First-principles data

DFT-PBE gives an ultrathin sheet of In4Ga4SeS3Te4 a mean nearest-neighbour distance of 2.625 Å, a distance between the outermost atomic planes of 5.253 Å, a lattice parameter along the a axis of 8.089 Å, an avg. distance from Se to its 3 NNs of 2.682 Å and an avg. distance from S to its 3 NNs of 2.574 Å.

DFT-PBEsol predicts that the (100) surface of Al3PSb2 [Imm2] (10.5 Å film) has a mean nearest-neighbour distance of 2.454 Å, a distance between the top and bottom atomic planes of the slab of 9.080 Å and a minimum interatomic distance of 2.320 Å.